| crystal | space group | case | functional | remark | result |
|---|---|---|---|---|---|
| In-Ga-Zn oxide (amorphous, 2:1:2 metal atomic ratio) | - | H atom (neighbours Zn at 1.70 Å (which has 3 O), Zn at 1.71 Å (3 O); nearest O at 2.62 and 2.65 Å) at an O vacancy with one H 2.3 Å away (charge -1; as H on metal; the missing O was bonded to 2 In and 1 Zn; the metals nearest to the vacant site are In at 1.6 Å, In at 1.8 Å, Zn at 2.3 Å, Zn at 2.8 Å and Zn at 3.3 Å) | HSE06 on r2SCAN geometries | such values missed their lab check, which had only other elements; a learned potential made the glass; metals trap two of the electrons, and in HSE06 such forms are almost never as stable as charge +1 | quadrupole coupling C_Q of ²H 0.053 MHz; field-gradient asymmetry η 0.56 |
| reaction CN* → C* + N* on Sc/Si-terminated ScSi(010) (axes c < a < b) | - | - | harmonic transition-state theory on r2SCAN+rVV10//rev-vdW-DF2 | the same calculation in rev-vdW-DF2 missed its lab check on barriers | log10 of the forward rate constant in s⁻¹ (200 °C) -9.2; log10 of the forward rate constant in s⁻¹ (300 °C) -5.5; log10 of the forward rate constant in s⁻¹ (400 °C) -2.9 |
| Ru(C₂O₄)₂(H₂O)₂²⁻ ion in water solution | - | octahedral, singlet, ligand bound by 4 carboxyl O; ligand, in any protonation state: oxalate | ωB97M-V/SMD//B3LYP-D4 with no outer waters | - | intrinsic atomic orbital charge on Ru 0.85 e; mean intrinsic atomic orbital charge per oxalate ligand -1.57 e; mean intrinsic atomic orbital charge per water ligand 0.15 e; intrinsic atomic orbital charge on the most positive H 0.431 e |
| O₂ adsorbate on bixbyite In₂O₃(111) bearing 10.1 F per nm² from fluorination | - | coverage 0.56 per nm², intact | r2SCAN+rVV10 | not checked against measurements; one of several forms of this termination | adsorption energy (negative if bound) -0.30 eV |
| NH₂/NH-terminated β-Si₃N₄(0001) (6.0 NH₂ nm⁻², 6.0 NH nm⁻²) | - | band of the Si-N stretch of NH2 bonded to Si (mixed with the motion of the slab's own bonds; 5 modes per cell) at the reacting site before the step Mo(CO)6 → Mo(CO)5* + CO, 1.5 nm² cell | DFT (PBEsol) | such values missed their lab check in r2SCAN+rVV10 | harmonic wavenumber (intensity-weighted mean) 824 cm-1 |
| Al on Se's site in free-standing monolayer 2H-MoSe2 | - | - | HSE06 hybrid DFT | a charge is only barely stable; such values missed their lab check | transition level above valence band (+1/0) 0.12 eV; transition level below conduction band (+1/0) 1.86 eV; transition level relative to the vacuum level (+1/0) -5.60 eV |
| gas-phase silylation Co(tmeda)Cl2 + SiHCl3 → Co(SiCl3)(tmeda)Cl + HCl | - | tmeda: tetramethylethylenediamine | transition-state theory with Eckart tunneling on r2SCAN-D4//ωB97X-D3(BJ) | not checked against measurements | log10 of the rate constant in cm³ molecule⁻¹ s⁻¹ (100 °C, high-pressure limit) -34.8; log10 of the rate constant in cm³ molecule⁻¹ s⁻¹ (200 °C, high-pressure limit) -30.7; log10 of the rate constant in cm³ molecule⁻¹ s⁻¹ (300 °C, high-pressure limit) -28.0; log10 of the rate constant in cm³ molecule⁻¹ s⁻¹ (400 °C, high-pressure limit) -26.1 |
| reaction 3/2 [Cu(Me-amd)]2(g) + 3 [Al(CH3)2Cl]2(g) → Cu3Al(s) + 3 Al(Me-amd)Cl2(g) + 2 Al(CH3)3(g) + 6 CH3(g) | - | Me-amd: N,N'-dimethylacetamidinate | ωB97M-V with measured sublimation enthalpies and rev-vdW-DF2's formation energy of the solid | this method missed its lab check | reaction enthalpy at 298 K 7.84 eV |
| amorphous InGaZnO₄ bearing 6.9 OH groups per square nanometer | - | surface Zn atom (bonded to 4 O; 2.5 Å below the adsorbate-free surface's top heavy atom; one of 2 alike) beside the adsorbed product of the step O-InCl2* + H2O → O-InCl(OH)* + HCl (earlier: InCl3 monomer binds at O-H and loses Cl as HCl), coverage 0.86 per nm² | r2SCAN+rVV10 | one small patch, and a learned potential made the glass; the surface is metastable, as it has a lower form; the product may have lower forms | shortest bond length Zn-O 1.90 Å; longest bond length Zn-O 2.00 Å |
| diffusive transport of O in a bulk bcc W matrix | - | - | RPBE | the same calculation in r2SCAN missed its lab check | energy of the substitutional O above the most stable state of O there 0.18 eV; energy of the interstitial O above the most stable state of O there 0.00 eV |
| aminated monoclinic HfO2(001), with 3.8 bridging NH2 and 3.8 bridging OH per nm² | - | band of the bend of OH bonded to two Hf (the lower in wavenumber of 2 such; 3 modes per cell) at the reacting site before the step N-H* + MoO2Cl2 → N-MoO2Cl* + HCl, 1.1 nm² cell | r2SCAN+rVV10 | such values missed their lab check in r2SCAN+rVV10 | harmonic wavenumber (intensity-weighted mean) 844 cm-1; harmonic wavenumber with D in place of H 614 cm-1 |
| amorphous Ga-Zn-O with Ga:Zn = 1:2 | - | O atom (neighbours Zn at 1.83 Å (which has 3 O), Zn at 1.90 Å (4 O), Zn at 1.98 Å (4 O); 2.98 Å from the defect) at an O vacancy (charge +2; the missing O was bonded to 4 Zn; nearest metals Zn at 1.9 Å, Zn at 2.1 Å, Zn at 2.4 Å, Zn at 3.0 Å and Zn at 3.3 Å) | LAK with a full core hole on r2SCAN geometries | such values missed their lab check; a learned potential made the glass | shift of the onset of the O K-edge absorption (relative to the same atom without the defect) -0.58 eV; shift of the centroid of the O K-edge absorption (relative to the same atom without the defect) -0.06 eV |
| clean m-ZrO₂(1̄11) | - | Si atom (bonded to H and 3 Cl, and to O of the surface) of intact adsorbed SiHCl3, coverage 0.75 per nm² | r2SCAN ΔSCF on r2SCAN+rVV10 geometries | not checked against measurements; at best metastable, as a reacted form is lower | core-level Si 2p3/2 binding-energy shift (relative to Si bonded to H and 3 Cl in gaseous SiHCl3) -1.52 eV; initial-state part of the Si 2p3/2 shift (relative to Si bonded to H and 3 Cl in gaseous SiHCl3) 0.08 eV; final-state (screening) part of the Si 2p3/2 shift (relative to Si bonded to H and 3 Cl in gaseous SiHCl3) -1.60 eV |
| reaction of Al(CH₃)₂Cl with PH₃ to form Al(CH₃)₂(PH₂) and HCl in the gas phase | - | - | PW6B95-D3(BJ)//ωB97X-D3(BJ) | - | reaction enthalpy at 298 K 123.8 kJ/mol |
| amorphous In-Ga-O with In:Ga = 2:1 | - | In atom (bonded to 6 O at 2.07 to 2.23 Å), defect-free, quenched sample 8 | r2SCAN with semicore states | such values missed their lab check, which had only other elements; a learned potential made the glass | quadrupole coupling C_Q of ¹¹⁵In 177 MHz |
| Ta(CH₃)₃Cl₂(ads) → Ta(CH₃)₂Cl₂(ads) + CH₃(ads) on TaSi₂(101̄2) (Si termination, H precoverage 13.8 nm⁻²) | - | 1.53 nm² cell | RPBE//rev-vdW-DF2 | the surface itself rearranges | energy of the transition state relative to the gas-phase reactant 1.73 eV |
| 2-atom rhenium cluster on an unsupported MoS₂ monolayer with one out of 16 upper-layer S atoms missing | - | lowest heaped or upright form | r2SCAN+rVV10 | - | shortest Re-Re distance within the cluster 2.15 Å; shortest distance to a surface S atom 2.37 Å; net Bader charge on the cluster 0.69 e; net Hirshfeld spin moment on the cluster 1.5 μB; adhesion energy against the free cluster frozen in this shape (positive if bound) 3.30 eV |
| amorphous In-Ga-O with In:Ga = 3:1 | - | H atom (neighbours In at 1.84 Å (which has 5 O), In at 1.86 Å (5 O); nearest O at 2.40 and 2.53 Å; H at 2.20 Å) at an O vacancy holding two H (charge 0; as two H on metals; the missing O was bonded to 3 In and 1 Ga; nearest metals In at 2.1 Å, Ga at 2.2 Å, In at 2.3 Å, In at 2.4 Å and In at 3.3 Å) | r2SCAN meta-GGA | such values missed their lab check, which had only other elements; a learned potential made the glass | quadrupole coupling C_Q of ²H 0.082 MHz; field-gradient asymmetry η 0.06 |
| α-cristobalite SiO₂(101) with a single-silanol density of 4.9 nm⁻² | - | reaction O-Zr(C5H5)(NMe2)2* + H2O2 → O-Zr(C5H5)(NMe2)(OOH)* + HNMe2 (co-reactant's ligand exchange; following O-H* + ZrCp(NMe2)3 → O-Zr(C5H5)(NMe2)2* + HNMe2; the grafted Zr is bonded to one O of the surface), 1.63 nm² cell | HSE06-D3(BJ)//r2SCAN+rVV10 with a ωB97M-V cluster correction | not checked against measurements | adsorption energy before reaction (negative if bound) -0.33 eV; reaction energy (from the separated reactants to the separated products) -0.67 eV; reaction energy (from the separated reactants to the adsorbed products, before desorption) -1.32 eV; desorption energy of the gaseous product 0.64 eV |
| InAl3As4 | P-43m | Cr on In's site, an ordered alloy | HSE06 hybrid DFT | this method missed its lab check on levels | zero phonon line (electron capture at charge 0) 1.21 eV; relaxation energy (electron capture at charge 0) 0.19 eV; mean phonon energy (electron capture at charge 0) 31 meV; lower bound on the Huang Rhys factor (electron capture at charge 0) 6.1; classical barrier to nonradiative capture (electron capture at charge 0) 1.38 eV; emission peak if radiative (electron capture at charge 0) 1.02 eV |
| wurtzite gallium mononitride | P6₃mc | defect pair of Cd replacing Ga and F replacing N, charge 0, spin 1/2, about C1 symmetry, nucleus: Ga with 3 N at 1.94 to 1.96 Å, with the most spin | DD-PBE0 on HSE06 geometries | this charge is never the stable one; the isotropic part lacks core polarization | isotropic ⁶⁹Ga hyperfine coupling a 1572 MHz; axial ⁶⁹Ga hyperfine coupling b (A∥ = a + 2b) 72.9 MHz |
| Ru | P63/mmc | ordered alloy with Nb on 1 of 16 Ru sites, neutral Ru15Nb cell of symmetry P-6m2, in tension along [0001], other stresses relaxed | r2SCAN meta-GGA | not checked against measurements; earlier instabilities weren't tested; the pure host has one before its peak | ideal tensile strength (first peak of the true stress) 39.4 GPa; engineering tensile strain at the peak stress 11.1 %; change in the ideal tensile strength from the pure host's -13.3 % |
| the transition state of the gas-phase protolysis Sn(CH3)3F + HF → Sn(CH3)2F2 + CH4 | - | singlet path | ωB97X-D3(BJ) | - | magnitude of the imaginary frequency 1056 cm-1; total Hirshfeld charge on the first reactant's atoms 0.18 e |
| iridium monosilicide (IrSi) | Pnma | vacancy-mediated migration of W, on Ir's site, paired with a vacancy of Ir, axes b < a < c, rich limits set by the pure elements or spontaneous vacancies, ignoring other compounds | PBEsol on r2SCAN geometries | the same calculation in r2SCAN missed its lab check; a lower path may be missing; diffusion in real samples may be far faster | activation energy of diffusion with equilibrium vacancies (Ir-rich) 5.02 eV; activation energy of diffusion with equilibrium vacancies (Si-rich) 3.57 eV |
| CuAu-ordered GaAlAs₂ | P4̄m2 | Nb replacing Al, an ordered alloy | DD-RSH-CAM | - | distance from the Nb atom to its nearest neighbour, As (charge +2) 2.46 Å; displacement of the Nb atom from the lattice site (charge +2) 0.03 Å; distance from the Nb atom to its nearest neighbour, As (charge +1) 2.50 Å; displacement of the Nb atom from the lattice site (charge +1) 0.03 Å; distance from the Nb atom to its nearest neighbour, As (charge 0) 2.53 Å; displacement of the Nb atom from the lattice site (charge 0) 0.02 Å |
| cubic diamond (carbon) | - | substitutional Mo atom, in its lowest form at each charge | DD-r2SCAN | - | lowest principal value of the elastic dipole (positive if it expands the crystal) (charge +1, Fermi level at the valence band top) 36.8 eV; middle principal value of the elastic dipole (positive if it expands the crystal) (charge +1, Fermi level at the valence band top) 36.8 eV; highest principal value of the elastic dipole (positive if it expands the crystal) (charge +1, Fermi level at the valence band top) 50.8 eV |
| amorphous In-Zn oxide (In:Zn = 1:3) | - | O atom (bonded to 4 Zn; 3.96 Å from the defect) at an O vacancy (charge 0; the missing O was bonded to 4 Zn; nearest metals Zn at 1.2 Å, Zn at 1.5 Å, Zn at 2.6 Å, Zn at 3.0 Å and Zn at 3.0 Å) | r2SCAN meta-GGA | such values missed their lab check; a learned potential made the glass; it may ionize in a larger cell; includes a lasting rearrangement of the glass | quadrupole coupling C_Q of ¹⁷O -1.64 MHz; field-gradient asymmetry η 0.57 |
| antimonselite (diantimony triselenide) | - | vanadium replacing Sb, on the 4c site with 5 Se neighbours at a mean 2.84 Å | HSE06 hybrid DFT | - | distance from the V atom to its nearest neighbour, Se (charge -2) 2.62 Å; displacement of the V atom from the lattice site (charge -2) 0.27 Å |
| 4H-carborundum | - | defect pair of N replacing C and the N interstitial, in its lowest form at each charge | HSE06 hybrid DFT | not checked against measurements | relaxation volume (charge +1, Fermi level at the valence band top) 8.1 Å³; relaxation volume (charge +1, Fermi level at the conduction band bottom) 8.5 Å³; slope of the formation energy with tensile biaxial strain in the (001) plane (charge +1, Fermi level at the valence band top) -286 meV/%; slope of the formation energy with tensile strain under uniaxial stress along [100] (charge +1, Fermi level at the valence band top, minimum over orientations) -169 meV/%; slope of the formation energy with tensile strain under uniaxial stress along [100] (charge +1, Fermi level at the valence band top, maximum over orientations) -2 meV/% |
| clean InN(0001)-(2×2) with In adatoms | - | reaction Ga(C2H5)3(g) → Ga(C2H5)2* + C2H5* (dissociative adsorption; Ga(C2H5)2 goes to the In adatom and C2H5 to the In rest atom) at an adatom and the nearest rest atom (bare In and bare In), 1.30 nm² cell | r2SCAN+rVV10 | this method missed its lab check on barriers; a barrierless path may exist; a lower path may exist | activation barrier (from the adsorbed state) 0.26 eV; transition-state energy (relative to the separated reactants) -1.22 eV; reverse barrier 0.27 eV; overall barrier (largest rise from any state to a later one) 0.26 eV |
| amorphous In-Ga-O with In:Ga = 1:1 | - | random atom, defect-free | r2SCAN ΔSCF | not checked against measurements; a learned potential made the glass | core-level Ga 2p binding-energy shift (relative to its element's mean in the defect-free film, mean over 16 sites) -0.04 eV; core-level Ga 2p binding-energy shift (relative to its element's mean in the defect-free film, lowest of 16 sites) -0.40 eV; core-level Ga 2p binding-energy shift (relative to its element's mean in the defect-free film, highest of 16 sites) 0.30 eV; scatter (1σ) of the core-level Ga 2p binding-energy shift (over 16 sites) 0.22 eV; core-level Ga 2p binding-energy shift (relative to its element's mean in the defect-free film, mean over the 9 sites where it's bonded to 4 O) 0.05 eV; core-level Ga 2p binding-energy shift (relative to its element's mean in the defect-free film, mean over the 6 sites where it's bonded to 5 O) -0.14 eV |
| amorphous GeO2 | - | reaction Ge-O + HBr → Ge-Br + H-O of one molecule with one Ge-O bond, at one 1.75 Å bond picked as typical, with the attacked Ge bonded to 4 O, and the leaving O to 2 Ge at an angle of 135° to the bond | transition-state theory on r2SCAN+rVV10 | not checked against measurements; a learned potential made the glass; other bonds change too; may be several orders of magnitude too high; the highest of 2 saddles; rough, as the saddle's unstable mode wasn't resolved; the attacked bond doesn't fully break; no tunnelling or back reaction | log10 of the rate constant in s⁻¹ (once the molecule is beside the bond, 25 °C) -7.7; log10 of the rate per bond in s⁻¹ (in equilibrium with the gas at 1 bar, 25 °C) -7.8 |